Computed values

monoclinic MgGa(CN2)2(OH) (No. 9) by r2SCANh -> computed least direct gap 3.73 eV, computed band gap with spin-orbit coupling 3.67 eV, energy above competing phases 147 meV/atom
trigonal Cs2Sc(HPO3)2F (No. 164) by HSE06 -> computed least direct gap 6.66 eV
monoclinic Na2MgNb4O8 (No. 13) by HSE06 -> computed least direct gap 2.44 eV, density 5.78 g/cm³, energy above competing phases 3 meV/atom
monoclinic TlNpO4 (No. 14) by HSE06 -> computed least direct gap 2.89 eV, computed band gap with spin-orbit coupling 2.35 eV
monoclinic Si3As4 (No. 12) by HSE06 -> computed least direct gap 1.51 eV
orthorhombic CaPd3O6 (No. 65) by HSE06 -> computed least direct gap 1.26 eV, density 6.62 g/cm³, energy above competing phases 21 meV/atom
cubic CoSbTe (No. 198) by HSE06 -> computed least direct gap 0.91 eV
monoclinic MgAl4Te7 (No. 4) by HSEsol -> computed least direct gap 2.09 eV, computed band gap with spin-orbit coupling 1.66 eV, density 4.65 g/cm³, energy above competing phases 58 meV/atom
monoclinic P4S6 (tetraphosphorus hexasulfide) (No. 14) by HSE06 -> computed least direct gap 3.13 eV
cubic Rb3P6N11 (No. 213) by PBEsol -> computed least direct gap 4.00 eV
orthorhombic CdAsP (No. 24) by HSE06 -> computed least direct gap 1.76 eV
NaGaGeAs2 (R3m) by HSE06 -> computed least direct gap 0.65 eV
orthorhombic AcMoO3 (No. 62) by r2SCAN+U -> computed least direct gap 3.33 eV
orthorhombic BaHfSe3 (No. 61) by r2SCAN -> computed least direct gap 0.46 eV, computed band gap with spin-orbit coupling 0.34 eV
monoclinic MnIr2Se4 (No. 12) by HSE06 -> computed least direct gap 1.16 eV
hexagonal Ca2Mg2(CN2)N2 (No. 194) by HSE06 -> computed least direct gap 4.10 eV, density 2.68 g/cm³, energy above competing phases 14 meV/atom